Computed values

Compound & Symmetry & Theory & Result \\
\hline
Ta₄Pt₅Ge₅ & I-4 & r2SCAN & hull distance 0.0 meV/atom; cohesion energy 6.22 eV/atom; density 12.68 g cm⁻³; DFT+SOC formation energy -0.535 eV/atom \\
K₃Na₄Hg₄ & Immm & r2SCAN & DOS(E_F) 0.37 per eV per atom \\
RbZnBe₃F₉ & P-6c2 & r2SCAN & hole effective mass along [001] 6.7 mₑ \\
Ca₈AsP₃Br₄ & R-3m & r2SCAN+rVV10 & ΔE_f -1.80 eV/atom \\